Simulation summary

When an O atom (bonded to 1 In, 1 Ga and 1 Zn; 2.50 Å from the defect) at an O vacancy holding two H (charge +2; as one H on metal and a hydroxyl; the missing O was bonded to 1 In, 1 Ga and 1 Zn; nearest metals Zn at 1.9 Å, Ga at 2.0 Å, In at 2.5 Å, Ga at 2.7 Å and Ga at 3.1 Å) in am-InGaZnO4 is calculated with r2SCAN (remark: such values missed their lab check; a learned potential made the glass), the ¹⁷O quadrupolar coupling constant C_Q is 5.25 MHz and the asymmetry parameter of the nuclear quadrupole interaction is 0.24.